Simulation summary

With DFT-LDA, we obtain for SrAl2S4 in #97 (remark: doubtful: it includes the strain energy of another functional's geometry) a formation energy from the elements of -1.6 eV/atom. With DFT (r2SCAN), we obtain for In3TiSn2O6 in #12 a formation energy from the elements of -1.5 eV/atom. Calculations on YTaN2O in #154 with DFT (r2SCAN) (remark: doubtful: it includes the strain energy of another functional's geometry) yield a formation energy from the elements of -2.1 eV/atom. With hybrid DFT (HSE06), we obtain for AgScSe2 in Ama2 (remark: doubtful: it includes the strain energy of another functional's geometry) a formation energy from the elements of -1.1 eV/atom. With DFT (PBEsol), we obtain for LiRuSe3 in #148 a formation energy from the elements of -0.4 eV/atom. With DFT (PBEsol), we obtain for Y3In4Al2 in #12 a formation energy from the elements of -0.5 eV/atom. With hybrid DFT (HSE06), we obtain for Au3InSb2 in #63 (remark: doubtful: it includes the strain energy of another functional's geometry) a formation energy from the elements of -0.1 eV/atom. With RPA@r2SCAN, we obtain for InBN2 in #160 a formation energy from the elements of 0.1 eV/atom. With RPA@PBEsol, we obtain for FePt5 in Cmmm (spins ferromagnetic) (remark: doubtful: it includes the strain energy of another functional's geometry) a formation energy from the elements of -0.2 eV/atom. With hybrid DFT (HSE06), we obtain for LuAsO4 in #88 a formation energy from the elements of -2.5 eV/atom. With WC, we obtain for AuAgCu2In in #160 (remark: doubtful: it includes the strain energy of another functional's geometry) a formation energy from the elements of 0.1 eV/atom. With DFT (PBEsol), we obtain for Ta2NbB4 in Immm a formation energy from the elements of -0.9 eV/atom. With DFT (r2SCAN), we obtain for Cs2NaVI6 in #164 a formation energy from the elements of -1.4 eV/atom. Calculations on CdB2O4 in #87 with hybrid DFT (HSE06) yield a formation energy from the elements of -2.1 eV/atom. With SCAN, we obtain for CdAlF5 in Immm (remark: doubtful: it includes the strain energy of another functional's geometry) a formation energy from the elements of -3.3 eV/atom. Calculations on Sr2BiPO6 in Cmc21 with hybrid DFT (HSE06) yield a formation energy from the elements of -2.6 eV/atom. With hybrid DFT (HSE06), we obtain for Pd2PtC2 in C2 a formation energy from the elements of 0.8 eV/atom. With SevenNet-0 (machine-learned potential), we obtain for Mn3CoNi4 in #139 (remark: doubtful: it relaxed to a cell whose proportions differ from the given one's by over 8%) a formation energy from the elements of 0.0 eV/atom. Calculations on ordered Sc2Se0.25S1.25Te1.5 in #6 with rev-vdW-DF2 yield a formation energy from the elements of -1.6 eV/atom. With DFT (r2SCAN), we obtain for Rb3SbF6 in R3 a formation energy from the elements of -2.8 eV/atom. Calculations on Pd4Co5Ni in #187 with MACE-MPA-0 (machine-learned potential) yield a formation energy from the elements of 0.1 eV/atom. With SevenNet-0 (machine-learned potential), we obtain for Ag7Au in C2/m a formation energy from the elements of 0.0 eV/atom. Calculations on Ru2Rh3Ag3 in #25 with SevenNet-l3i5 (machine-learned potential) yield a formation energy from the elements of 0.4 eV/atom. With PET-OMAD-S (machine-learned potential), we obtain for PbZn4S3Se2 in C2/m a formation energy from the elements of -0.5 eV/atom. Calculations on Rb2CaBr4 in #139 with PET-OMat-S (machine-learned potential) yield a formation energy from the elements of -2.0 eV/atom. With vdW-DF-cx, we obtain for Ir3Ge4 in #166 (remark: doubtful: it includes the strain energy of another functional's geometry) a formation energy from the elements of -0.1 eV/atom. With PET-OMat-S (machine-learned potential), we obtain for ordered Pb2HgS2.5Se0.5 in #156 a formation energy from the elements of -0.3 eV/atom. With r2SCAN+D3(BJ), we obtain for C16H12N8Te2 in #2 a formation energy from the elements of 0.1 eV/atom. Calculations on Mg2CoSn in #194 with DFT-LDA (remark: doubtful: it includes the strain energy of another functional's geometry) yield a formation energy from the elements of -0.1 eV/atom. Calculations on AgPt2CoAl4 in Cmmm with BLYP (remark: doubtful: it includes the strain energy of another functional's geometry) yield a formation energy from the elements of -0.6 eV/atom. Calculations on TaW3SSe7 in Cm with r2SCAN+D3(BJ) yield a formation energy from the elements of -0.7 eV/atom. Calculations on Nb3Cr2 in I4/mmm with RPA@r2SCAN yield a formation energy from the elements of 0.1 eV/atom.